DFT results

- fluorite-type PtAl₂, platinum-site magnesium, 1 of 8 replaced: LAK (remark: doubtful: it includes the strain energy of another functional's geometry) substitutional energy 4.25 eV